Simulation summary

Q: What does HSE06 give for LaZnGeH (space group P3m1) (temperature: 300)?
A: The lattice thermal conductivity in its best direction at 300 K by the Boltzmann equation in HSE06 is 8.73 W/(m K), the mean lattice thermal conductivity with one isotope of each element at 300 K by the Boltzmann equation in HSE06 is 8.23 W/(m K), the share of the heat-carrying phonons' scattering that is by four-phonon collisions at 300 K by the Boltzmann equation in HSE06 is 8.8 %, the free path beyond which half of the heat is carried at 300 K by the Boltzmann equation in HSE06 is 41.4 nm, the lattice thermal conductivity along a at 300 K by the Boltzmann equation in HSE06 is 8.73 W/(m K) and the lattice thermal conductivity along b at 300 K by the Boltzmann equation in HSE06 is 8.73 W/(m K).

Task: estimate the HSE06 result for Cs₂ZnSnS₄ (space group C2/c) (temperature: 300).
Answer: lattice thermal conductivity in its best direction at 300 K by the Boltzmann equation in HSE06 0.60 W/(m K), mean lattice thermal conductivity with one isotope of each element at 300 K by the Boltzmann equation in HSE06 0.50 W/(m K), share of the heat-carrying phonons' scattering that is by four-phonon collisions at 300 K by the Boltzmann equation in HSE06 15.3 %, free path beyond which half of the heat is carried at 300 K by the Boltzmann equation in HSE06 20.9 nm, lattice thermal conductivity along a at 300 K by the Boltzmann equation in HSE06 0.60 W/(m K) and lattice thermal conductivity along b at 300 K by the Boltzmann equation in HSE06 0.57 W/(m K)

Q: What does HSE06 give for rock salt YN (temperature: 300)?
A: The lattice thermal conductivity in its best direction at 300 K by the Boltzmann equation in HSE06 is 21.26 W/(m K), the mean lattice thermal conductivity with one isotope of each element at 300 K by the Boltzmann equation in HSE06 is 21.26 W/(m K), the share of the heat-carrying phonons' scattering that is by four-phonon collisions at 300 K by the Boltzmann equation in HSE06 is 8.2 %, the free path beyond which half of the heat is carried at 300 K by the Boltzmann equation in HSE06 is 36.2 nm, the lattice thermal conductivity along a at 300 K by the Boltzmann equation in HSE06 is 21.26 W/(m K) and the lattice thermal conductivity along b at 300 K by the Boltzmann equation in HSE06 is 21.26 W/(m K).

Task: estimate the HSE06 result for Be₂GeSiN₄ (space group Pmn2₁) (temperature: 300).
Answer: lattice thermal conductivity in its best direction at 300 K by the Boltzmann equation in HSE06 100.12 W/(m K), mean lattice thermal conductivity with one isotope of each element at 300 K by the Boltzmann equation in HSE06 102.17 W/(m K), share of the heat-carrying phonons' scattering that is by four-phonon collisions at 300 K by the Boltzmann equation in HSE06 1.2 %, free path beyond which half of the heat is carried at 300 K by the Boltzmann equation in HSE06 294.2 nm, lattice thermal conductivity along a at 300 K by the Boltzmann equation in HSE06 100.12 W/(m K) and lattice thermal conductivity along b at 300 K by the Boltzmann equation in HSE06 73.67 W/(m K)

Q: What does HSE06 give for Mg₂VO₃ (space group Immm) (temperature: 300, grain: 20) (remark: without scattering by spins)?
A: The lattice thermal conductivity in its best direction at 300 K by the Boltzmann equation in HSE06 is 36.59 W/(m K), the mean lattice thermal conductivity with one isotope of each element at 300 K by the Boltzmann equation in HSE06 is 34.57 W/(m K), the lattice thermal conductivity along a at 300 K by the Boltzmann equation in HSE06 is 36.59 W/(m K), the lattice thermal conductivity along b at 300 K by the Boltzmann equation in HSE06 is 29.56 W/(m K) and the lattice thermal conductivity along c at 300 K by the Boltzmann equation in HSE06 is 32.73 W/(m K).

Task: estimate the HSE06 result for VCoGe (space group F4̄3m) (temperature: 300).
Answer: lattice thermal conductivity in its best direction at 300 K by the Boltzmann equation in HSE06 35.09 W/(m K), mean lattice thermal conductivity with one isotope of each element at 300 K by the Boltzmann equation in HSE06 37.60 W/(m K), share of the heat-carrying phonons' scattering that is by four-phonon collisions at 300 K by the Boltzmann equation in HSE06 3.6 %, free path beyond which half of the heat is carried at 300 K by the Boltzmann equation in HSE06 58.7 nm, lattice thermal conductivity along a at 300 K by the Boltzmann equation in HSE06 35.09 W/(m K) and lattice thermal conductivity along b at 300 K by the Boltzmann equation in HSE06 35.09 W/(m K)

Q: What does HSE06 give for CuPtO₂ (space group Pmna) (temperature: 300) (remark: without scattering by spins)?
A: The lattice thermal conductivity in its best direction at 300 K by the Boltzmann equation in HSE06 is 72.03 W/(m K), the mean lattice thermal conductivity with one isotope of each element at 300 K by the Boltzmann equation in HSE06 is 68.40 W/(m K), the lattice thermal conductivity along a at 300 K by the Boltzmann equation in HSE06 is 72.03 W/(m K), the lattice thermal conductivity along b at 300 K by the Boltzmann equation in HSE06 is 56.48 W/(m K) and the lattice thermal conductivity along c at 300 K by the Boltzmann equation in HSE06 is 71.41 W/(m K).

Task: estimate the HSE06 result for MgNi₃O₇ (space group R3̄) (temperature: 300).
Answer: lattice thermal conductivity in its best direction at 300 K by the Boltzmann equation in HSE06 61.98 W/(m K), mean lattice thermal conductivity with one isotope of each element at 300 K by the Boltzmann equation in HSE06 46.02 W/(m K), share of the heat-carrying phonons' scattering that is by four-phonon collisions at 300 K by the Boltzmann equation in HSE06 2.7 %, free path beyond which half of the heat is carried at 300 K by the Boltzmann equation in HSE06 191.3 nm, lattice thermal conductivity along a at 300 K by the Boltzmann equation in HSE06 61.98 W/(m K) and lattice thermal conductivity along b at 300 K by the Boltzmann equation in HSE06 61.98 W/(m K)

Task: estimate the HSE06 result for ZnSnTeO₆ (space group P4₂nm) (temperature: 300).
Answer: lattice thermal conductivity in its best direction at 300 K by the Boltzmann equation in HSE06 14.47 W/(m K), mean lattice thermal conductivity with one isotope of each element at 300 K by the Boltzmann equation in HSE06 14.93 W/(m K), share of the heat-carrying phonons' scattering that is by four-phonon collisions at 300 K by the Boltzmann equation in HSE06 5.6 %, free path beyond which half of the heat is carried at 300 K by the Boltzmann equation in HSE06 59.6 nm, lattice thermal conductivity along a at 300 K by the Boltzmann equation in HSE06 14.47 W/(m K) and lattice thermal conductivity along b at 300 K by the Boltzmann equation in HSE06 14.47 W/(m K)

Task: estimate the HSE06 result for Li₂CuVS₄ (space group P4̄2m) (temperature: 300).
Answer: lattice thermal conductivity in its best direction at 300 K by the Boltzmann equation in HSE06 9.99 W/(m K), mean lattice thermal conductivity with one isotope of each element at 300 K by the Boltzmann equation in HSE06 5.51 W/(m K), share of the heat-carrying phonons' scattering that is by four-phonon collisions at 300 K by the Boltzmann equation in HSE06 21.7 %, free path beyond which half of the heat is carried at 300 K by the Boltzmann equation in HSE06 53.1 nm, lattice thermal conductivity along a at 300 K by the Boltzmann equation in HSE06 3.21 W/(m K) and lattice thermal conductivity along b at 300 K by the Boltzmann equation in HSE06 3.21 W/(m K)

Task: estimate the HSE06 result for wurtzite-derived MgGeN₂ (temperature: 300).
Answer: lattice thermal conductivity in its best direction at 300 K by the Boltzmann equation in HSE06 71.05 W/(m K), mean lattice thermal conductivity with one isotope of each element at 300 K by the Boltzmann equation in HSE06 74.43 W/(m K), share of the heat-carrying phonons' scattering that is by four-phonon collisions at 300 K by the Boltzmann equation in HSE06 1.9 %, free path beyond which half of the heat is carried at 300 K by the Boltzmann equation in HSE06 289.3 nm, lattice thermal conductivity along a at 300 K by the Boltzmann equation in HSE06 65.08 W/(m K) and lattice thermal conductivity along b at 300 K by the Boltzmann equation in HSE06 66.29 W/(m K)

Q: What does HSE06 give for MnGe₃O₈ (space group Cmmm) (temperature: 300) (remark: without scattering by spins)?
A: The lattice thermal conductivity in its best direction at 300 K by the Boltzmann equation in HSE06 is 52.60 W/(m K), the mean lattice thermal conductivity with one isotope of each element at 300 K by the Boltzmann equation in HSE06 is 42.41 W/(m K), the lattice thermal conductivity along a at 300 K by the Boltzmann equation in HSE06 is 36.65 W/(m K), the lattice thermal conductivity along b at 300 K by the Boltzmann equation in HSE06 is 32.79 W/(m K) and the lattice thermal conductivity along c at 300 K by the Boltzmann equation in HSE06 is 52.60 W/(m K).

Task: estimate the HSE06 result for Mg₃Ta₆O₁₁ (space group P3̄m1) (temperature: 300).
Answer: lattice thermal conductivity in its best direction at 300 K by the Boltzmann equation in HSE06 19.69 W/(m K), mean lattice thermal conductivity with one isotope of each element at 300 K by the Boltzmann equation in HSE06 18.26 W/(m K), share of the heat-carrying phonons' scattering that is by four-phonon collisions at 300 K by the Boltzmann equation in HSE06 1.7 %, free path beyond which half of the heat is carried at 300 K by the Boltzmann equation in HSE06 155.0 nm, lattice thermal conductivity along a at 300 K by the Boltzmann equation in HSE06 19.69 W/(m K) and lattice thermal conductivity along b at 300 K by the Boltzmann equation in HSE06 19.69 W/(m K)

Q: What does HSE06 give for CdGa4As4S (space group R3m)?
A: The lattice thermal conductivity in its best direction at 300 K by the Boltzmann equation in HSE06 is 20.33 W/(m K).

Q: What does HSE06 give for SrIr₂O₄ (space group Pnma) (temperature: 300)?
A: The lattice thermal conductivity in its best direction at 300 K by the Boltzmann equation in HSE06 is 57.76 W/(m K), the mean lattice thermal conductivity with one isotope of each element at 300 K by the Boltzmann equation in HSE06 is 30.03 W/(m K), the share of the heat-carrying phonons' scattering that is by four-phonon collisions at 300 K by the Boltzmann equation in HSE06 is 4.9 %, the free path beyond which half of the heat is carried at 300 K by the Boltzmann equation in HSE06 is 69.9 nm, the lattice thermal conductivity along a at 300 K by the Boltzmann equation in HSE06 is 14.07 W/(m K) and the lattice thermal conductivity along b at 300 K by the Boltzmann equation in HSE06 is 57.76 W/(m K).

Task: estimate the HSE06 result for Li4Cu2NbVS8 (space group P-4m2) (temperature: 300).
Answer: lattice thermal conductivity in its best direction at 300 K by the Boltzmann equation in HSE06 7.08 W/(m K), mean lattice thermal conductivity with one isotope of each element at 300 K by the Boltzmann equation in HSE06 3.98 W/(m K), share of the heat-carrying phonons' scattering that is by four-phonon collisions at 300 K by the Boltzmann equation in HSE06 17.7 %, free path beyond which half of the heat is carried at 300 K by the Boltzmann equation in HSE06 39.1 nm, lattice thermal conductivity along a at 300 K by the Boltzmann equation in HSE06 2.37 W/(m K) and lattice thermal conductivity along b at 300 K by the Boltzmann equation in HSE06 2.37 W/(m K)

Task: estimate the HSE06 result for GaAlO₃ (space group R3c) (temperature: 300).
Answer: lattice thermal conductivity in its best direction at 300 K by the Boltzmann equation in HSE06 18.71 W/(m K), mean lattice thermal conductivity with one isotope of each element at 300 K by the Boltzmann equation in HSE06 16.79 W/(m K), share of the heat-carrying phonons' scattering that is by four-phonon collisions at 300 K by the Boltzmann equation in HSE06 3.3 %, free path beyond which half of the heat is carried at 300 K by the Boltzmann equation in HSE06 81.0 nm, lattice thermal conductivity along a at 300 K by the Boltzmann equation in HSE06 15.64 W/(m K) and lattice thermal conductivity along b at 300 K by the Boltzmann equation in HSE06 15.64 W/(m K)

Task: estimate the HSE06 result for YNb₃O₆ (space group R32) (temperature: 300).
Answer: lattice thermal conductivity in its best direction at 300 K by the Boltzmann equation in HSE06 42.96 W/(m K), mean lattice thermal conductivity with one isotope of each element at 300 K by the Boltzmann equation in HSE06 34.38 W/(m K), share of the heat-carrying phonons' scattering that is by four-phonon collisions at 300 K by the Boltzmann equation in HSE06 2.4 %, free path beyond which half of the heat is carried at 300 K by the Boltzmann equation in HSE06 53.4 nm, lattice thermal conductivity along a at 300 K by the Boltzmann equation in HSE06 42.96 W/(m K) and lattice thermal conductivity along b at 300 K by the Boltzmann equation in HSE06 42.96 W/(m K)

Task: estimate the HSE06 result for Li₂CuSb (space group F4̄3m) (temperature: 300).
Answer: lattice thermal conductivity in its best direction at 300 K by the Boltzmann equation in HSE06 3.52 W/(m K), mean lattice thermal conductivity with one isotope of each element at 300 K by the Boltzmann equation in HSE06 3.56 W/(m K), share of the heat-carrying phonons' scattering that is by four-phonon collisions in HSE06 at 300 K 27 %, free path beyond which half of the heat is carried at 300 K by the Boltzmann equation in HSE06 10.2 nm, lattice thermal conductivity along a at 300 K by the Boltzmann equation in HSE06 3.52 W/(m K) and lattice thermal conductivity along b at 300 K by the Boltzmann equation in HSE06 3.52 W/(m K)

Task: estimate the HSE06 result for In₂AlN₃ (space group Cmc2₁).
Answer: lattice thermal conductivity in its best direction at 300 K by the Boltzmann equation in HSE06 56.37 W/(m K)

Q: What does HSE06 give for BN (space group F-43m) (temperature: 300, grain: 20)?
A: The lattice thermal conductivity in its best direction at 300 K by the Boltzmann equation in HSE06 is 971.28 W/(m K), the mean lattice thermal conductivity with one isotope of each element at 300 K by the Boltzmann equation in HSE06 is 2142.22 W/(m K), the share of the heat-carrying phonons' scattering that is by four-phonon collisions at 300 K by the Boltzmann equation in HSE06 is 0.5 %, the free path beyond which half of the heat is carried at 300 K by the Boltzmann equation in HSE06 is 383.3 nm, the lattice thermal conductivity along a at 300 K by the Boltzmann equation in HSE06 is 971.28 W/(m K) and the lattice thermal conductivity along b at 300 K by the Boltzmann equation in HSE06 is 971.28 W/(m K).
In the lab, BN (F-43m) shows a thermal conductivity of 7.4 W/(cm K), or 740 W/(m K) (zinc blende, 300 K, highest experimentally achieved).

Task: estimate the HSE06 result for Cs2RbGaOS2 (space group P21/c).
Answer: lattice thermal conductivity in its best direction at 300 K by the Boltzmann equation in HSE06 0.34 W/(m K)

Task: estimate the HSE06 result for Al₃Ge₂As₃ (space group R3m) (temperature: 300).
Answer: lattice thermal conductivity in its best direction at 300 K by the Boltzmann equation in HSE06 56.45 W/(m K), mean lattice thermal conductivity with one isotope of each element at 300 K by the Boltzmann equation in HSE06 52.88 W/(m K), share of the heat-carrying phonons' scattering that is by four-phonon collisions in HSE06 at 300 K 12 %, free path beyond which half of the heat is carried at 300 K by the Boltzmann equation in HSE06 271.0 nm, lattice thermal conductivity along a at 300 K by the Boltzmann equation in HSE06 56.45 W/(m K) and lattice thermal conductivity along b at 300 K by the Boltzmann equation in HSE06 56.45 W/(m K)

Task: estimate the HSE06 result for LuN (space group Fm3̄m) (temperature: 300).
Answer: lattice thermal conductivity in its best direction at 300 K by the Boltzmann equation in HSE06 30.40 W/(m K), mean lattice thermal conductivity with one isotope of each element at 300 K by the Boltzmann equation in HSE06 30.42 W/(m K), share of the heat-carrying phonons' scattering that is by four-phonon collisions at 300 K by the Boltzmann equation in HSE06 12.6 %, free path beyond which half of the heat is carried at 300 K by the Boltzmann equation in HSE06 44.3 nm, lattice thermal conductivity along a at 300 K by the Boltzmann equation in HSE06 30.40 W/(m K) and lattice thermal conductivity along b at 300 K by the Boltzmann equation in HSE06 30.40 W/(m K)

Task: estimate the HSE06 result for wurtzite ZnS (temperature: 300).
Answer: lattice thermal conductivity in its best direction at 300 K by the Boltzmann equation in HSE06 37.40 W/(m K), mean lattice thermal conductivity with one isotope of each element at 300 K by the Boltzmann equation in HSE06 39.43 W/(m K), share of the heat-carrying phonons' scattering that is by four-phonon collisions at 300 K by the Boltzmann equation in HSE06 20.0 %, free path beyond which half of the heat is carried at 300 K by the Boltzmann equation in HSE06 374.4 nm, lattice thermal conductivity along a at 300 K by the Boltzmann equation in HSE06 35.56 W/(m K) and lattice thermal conductivity along b at 300 K by the Boltzmann equation in HSE06 35.56 W/(m K)
Experiment gives ZnS (wurtzite, P63mc) a thermal conductivity of 27 W/(m K) (in the basal plane).

Task: estimate the HSE06 result for KNaAu2O4 (space group C2/m) (temperature: 300).
Answer: lattice thermal conductivity in its best direction at 300 K by the Boltzmann equation in HSE06 23.70 W/(m K), mean lattice thermal conductivity with one isotope of each element at 300 K by the Boltzmann equation in HSE06 9.19 W/(m K), share of the heat-carrying phonons' scattering that is by four-phonon collisions at 300 K by the Boltzmann equation in HSE06 17.4 %, free path beyond which half of the heat is carried at 300 K by the Boltzmann equation in HSE06 22.2 nm, lattice thermal conductivity along a at 300 K by the Boltzmann equation in HSE06 1.44 W/(m K) and lattice thermal conductivity along b at 300 K by the Boltzmann equation in HSE06 23.70 W/(m K)

Task: estimate the HSE06 result for ZrSn₂O₆ (space group Cmmm) (temperature: 300).
Answer: lattice thermal conductivity in its best direction at 300 K by the Boltzmann equation in HSE06 36.05 W/(m K), mean lattice thermal conductivity with one isotope of each element at 300 K by the Boltzmann equation in HSE06 27.25 W/(m K), share of the heat-carrying phonons' scattering that is by four-phonon collisions at 300 K by the Boltzmann equation in HSE06 4.0 %, free path beyond which half of the heat is carried at 300 K by the Boltzmann equation in HSE06 59.8 nm, lattice thermal conductivity along a at 300 K by the Boltzmann equation in HSE06 21.04 W/(m K) and lattice thermal conductivity along b at 300 K by the Boltzmann equation in HSE06 22.18 W/(m K)

Q: What does HSE06 give for ZnIn₂SnP₄ (space group P4̄2m) (temperature: 300)?
A: The lattice thermal conductivity in its best direction at 300 K by the Boltzmann equation in HSE06 is 44.55 W/(m K), the mean lattice thermal conductivity with one isotope of each element at 300 K by the Boltzmann equation in HSE06 is 47.25 W/(m K), the share of the heat-carrying phonons' scattering that is by four-phonon collisions in HSE06 at 300 K is 20 %, the free path beyond which half of the heat is carried at 300 K by the Boltzmann equation in HSE06 is 490.4 nm, the lattice thermal conductivity along a at 300 K by the Boltzmann equation in HSE06 is 44.05 W/(m K) and the lattice thermal conductivity along b at 300 K by the Boltzmann equation in HSE06 is 44.05 W/(m K).

Q: What does HSE06 give for Ba₃Lu₄O₉ (space group R3) (temperature: 300)?
A: The lattice thermal conductivity in its best direction at 300 K by the Boltzmann equation in HSE06 is 1.55 W/(m K), the mean lattice thermal conductivity with one isotope of each element at 300 K by the Boltzmann equation in HSE06 is 1.46 W/(m K), the share of the heat-carrying phonons' scattering that is by four-phonon collisions at 300 K by the Boltzmann equation in HSE06 is 8.5 %, the free path beyond which half of the heat is carried at 300 K by the Boltzmann equation in HSE06 is 5.7 nm, the lattice thermal conductivity along a at 300 K by the Boltzmann equation in HSE06 is 1.41 W/(m K) and the lattice thermal conductivity along b at 300 K by the Boltzmann equation in HSE06 is 1.41 W/(m K).

Q: What does HSE06 give for ZnGaGeN3 (space group P21) (temperature: 300)?
A: The lattice thermal conductivity in its best direction at 300 K by the Boltzmann equation in HSE06 is 86.17 W/(m K), the mean lattice thermal conductivity with one isotope of each element at 300 K by the Boltzmann equation in HSE06 is 88.07 W/(m K), the share of the heat-carrying phonons' scattering that is by four-phonon collisions at 300 K by the Boltzmann equation in HSE06 is 3.2 %, the free path beyond which half of the heat is carried at 300 K by the Boltzmann equation in HSE06 is 553.7 nm, the lattice thermal conductivity along a at 300 K by the Boltzmann equation in HSE06 is 77.66 W/(m K) and the lattice thermal conductivity along b at 300 K by the Boltzmann equation in HSE06 is 86.17 W/(m K).

Q: What does HSE06 give for wurtzite AlN (space group P63mc) (temperature: 300)?
A: The lattice thermal conductivity in its best direction at 300 K by the Boltzmann equation in HSE06 is 343.60 W/(m K), the mean lattice thermal conductivity with one isotope of each element at 300 K by the Boltzmann equation in HSE06 is 333.45 W/(m K), the share of the heat-carrying phonons' scattering that is by four-phonon collisions at 300 K by the Boltzmann equation in HSE06 is 2.0 %, the free path beyond which half of the heat is carried at 300 K by the Boltzmann equation in HSE06 is 260.2 nm, the lattice thermal conductivity along a at 300 K by the Boltzmann equation in HSE06 is 343.60 W/(m K) and the lattice thermal conductivity along b at 300 K by the Boltzmann equation in HSE06 is 343.60 W/(m K).
As measured, it has a thermal conductivity of 2.5 W/(cm K) (wurtzite, single crystal, 300 K).

Task: estimate the HSE06 result for KCuO₂ (space group Pmmm) (temperature: 300).
Answer: lattice thermal conductivity in its best direction at 300 K by the Boltzmann equation in HSE06 27.64 W/(m K), mean lattice thermal conductivity with one isotope of each element at 300 K by the Boltzmann equation in HSE06 11.05 W/(m K), share of the heat-carrying phonons' scattering that is by four-phonon collisions at 300 K by the Boltzmann equation in HSE06 20.1 %, free path beyond which half of the heat is carried at 300 K by the Boltzmann equation in HSE06 9.7 nm, lattice thermal conductivity along a at 300 K by the Boltzmann equation in HSE06 27.64 W/(m K) and lattice thermal conductivity along b at 300 K by the Boltzmann equation in HSE06 2.44 W/(m K)